First-principles data

ScYSe3 in P21/m | GGA-PBEsol | transverse acoustic velocity v$_{T}$ in polycrystalline form: 2.161 km s⁻¹ | Debye temperature derived from elastic moduli: 241.9 K
La$_{2}$Sn$_{2}$S$_{3}$OCl$_{2}$ in Pm, No. 6 | r²SCAN | transverse acoustic velocity v$_{T}$ in polycrystalline form: 1.437 km s⁻¹ | Debye temperature derived from elastic moduli: 153.8 K
IrPt$_{2}$Ag in Pmmm, No. 47 | GGA-PBEsol | transverse acoustic velocity v$_{T}$ in polycrystalline form: 2.133 km s⁻¹ | Debye temperature derived from elastic moduli: 288.7 K
Al2TeSSe in Cc | GGA-PBEsol | transverse acoustic velocity v$_{T}$ in polycrystalline form: 2.072 km s⁻¹ | Debye temperature derived from elastic moduli: 225.4 K
Y2Se3 in P21/m | GGA-PBEsol | transverse acoustic velocity v$_{T}$ in polycrystalline form: 1.987 km s⁻¹ | Debye temperature derived from elastic moduli: 215.3 K
CsK$_{3}$Au$_{2}$BiSb in Pm, No. 6 | SevenNet-l3i5 (machine-learned potential) (remark: doubtful: it relaxed to a cell whose proportions differ from the given one's by over 8%) | transverse acoustic velocity v$_{T}$ in polycrystalline form: 0.837 km s⁻¹ | Debye temperature derived from elastic moduli: 83.11 K
Nb3WNi2Al6 in R3m | PET-OMat-S (machine-learned potential) | transverse acoustic velocity v$_{T}$ in polycrystalline form: 3.927 km s⁻¹ | Debye temperature derived from elastic moduli: 527.8 K
LuScTa$_{2}$O$_{8}$ in P2, No. 3 | PET-OMAD-S (machine-learned potential) | transverse acoustic velocity v$_{T}$ in polycrystalline form: 2.568 km s⁻¹ | Debye temperature derived from elastic moduli: 374.2 K
MgHgZnS3 in Pmm2 | GGA-PBEsol | transverse acoustic velocity v$_{T}$ in polycrystalline form: 2.089 km s⁻¹ | Debye temperature derived from elastic moduli: 248.8 K
Mg$_{2}$CdHgS$_{2}$Se$_{2}$ in Pmm2, No. 25 | PET-OMAD-S (machine-learned potential) | transverse acoustic velocity v$_{T}$ in polycrystalline form: 1.753 km s⁻¹ | Debye temperature derived from elastic moduli: 200.2 K
Ga$_{2}$Si$_{2}$S$_{3}$O$_{3}$ in P1, No. 1 | GGA-PBEsol | transverse acoustic velocity v$_{T}$ in polycrystalline form: 2.819 km s⁻¹ | Debye temperature derived from elastic moduli: 371.7 K
CdMnP in P4/nmm, No. 129 | GGA-PBEsol | transverse acoustic velocity v$_{T}$ in polycrystalline form: 2.800 km s⁻¹ | Debye temperature derived from elastic moduli: 380.7 K
AgHg$_{2}$InSe$_{2}$S$_{2}$ in Cm, No. 8 | PET-OMat-S (machine-learned potential) | transverse acoustic velocity v$_{T}$ in polycrystalline form: 1.493 km s⁻¹ | Debye temperature derived from elastic moduli: 164.6 K
Mo$_{2}$WN$_{6}$ in C222, No. 21 | GGA-PBEsol | transverse acoustic velocity v$_{T}$ in polycrystalline form: 2.253 km s⁻¹ | Debye temperature derived from elastic moduli: 277.0 K
LiCdGaTe$_{3}$ in Cm, No. 8 | r²SCAN | transverse acoustic velocity v$_{T}$ in polycrystalline form: 1.663 km s⁻¹ | Debye temperature derived from elastic moduli: 175.0 K
MgCdZn$_{2}$Se$_{2}$S$_{2}$ in C2, No. 5 | CAM-B3LYP | transverse acoustic velocity v$_{T}$ in polycrystalline form: 2.502 km s⁻¹ | Debye temperature derived from elastic moduli: 290.6 K
Sc2GaAlN4 in C2/m | GGA-PBEsol | transverse acoustic velocity v$_{T}$ in polycrystalline form: 5.151 km s⁻¹ | Debye temperature derived from elastic moduli: 790.4 K
MgCd3SeSTe2 in Pm | PET-MAD-S 1.6 (machine-learned potential) | transverse acoustic velocity v$_{T}$ in polycrystalline form: 1.707 km s⁻¹ | Debye temperature derived from elastic moduli: 183.1 K
Hf$_{2}$SiGeO$_{8}$ in I-4m2, No. 119 | GGA-PBEsol | transverse acoustic velocity v$_{T}$ in polycrystalline form: 3.706 km s⁻¹ | Debye temperature derived from elastic moduli: 552.9 K
Ba2PSbO6 in Fm-3m | r²SCAN | transverse acoustic velocity v$_{T}$ in polycrystalline form: 3.408 km s⁻¹ | Debye temperature derived from elastic moduli: 479.6 K
Hg4Te3Se in P-43m | Stillinger-Weber (force field) | transverse acoustic velocity v$_{T}$ in polycrystalline form: 1.368 km s⁻¹ | Debye temperature derived from elastic moduli: 143.8 K
ZnTlInSnP4 in I-4 | MACE-MPA-0 (machine-learned potential) | transverse acoustic velocity v$_{T}$ in polycrystalline form: 2.218 km s⁻¹ | Debye temperature derived from elastic moduli: 252.4 K
Pb2SiS4 in Ama2 | GGA-PBEsol | transverse acoustic velocity v$_{T}$ in polycrystalline form: 1.600 km s⁻¹ | Debye temperature derived from elastic moduli: 185.3 K
Ni$_{5}$Ag in P4/mmm, No. 123 | GGA-PBEsol | transverse acoustic velocity v$_{T}$ in polycrystalline form: 2.888 km s⁻¹ | Debye temperature derived from elastic moduli: 427.2 K